HSE06 ΔSCF on r²SCAN geometries gives an In atom (with a share of the trapped electrons; neighbours O at 2.07, 2.30 and 2.31 Å; nearest metal In at 2.80 Å; 1.41 Å from the defect) at an O vacancy holding one H (charge -1; as H on metal; the missing O was bonded to 2 In and 1 Zn; nearest metals In at 1.4 Å, In at 2.4 Å, Zn at 2.6 Å, Ga at 3.1 Å and In at 3.7 Å) in underdense amorphous InGaZnO4 of density 4.75 g/cm³ (remark: not checked against measurements; a learned potential made the glass; metals trap two of the electrons, and in HSE06 such forms are almost never as stable as charge +1; without the cell's charged background, about 0.2 eV higher per unit of positive charge) an In 3d chemical shift in binding energy, referenced to the average of all In sites in the defect-free film of -0.51 eV.